Calculated properties

* ordered SnSe0.5Te0.5 (#166), (11-20) surface plane, 6.5 Å slab: HSE06 (remark: doubtful: the step to a band edge, which was taken from another method's bands, may not hold here) calculated bandgap 0.00 eV
* Ta3NbO10 (Pm): r2SCAN unit cell dimension a 5.627 Å, b 3.564 Å, length of lattice vector c 12.06 Å
* HfSSe (C2/m), sheet, 2 layers: GLLB-SC electron effective mass 0.38 m_e
* Ag2Na2Cl3Br (#25), neutral antisite sodium on the silver sublattice (next to 6 Cl), 32-atom supercell, +2.4% in-plane biaxial strain, (001)-oriented in the ordered crystal's frame, pure-element reservoirs: LDA (remark: doubtful: it includes the strain energy of another functional's geometry) formation enthalpy -3.10 eV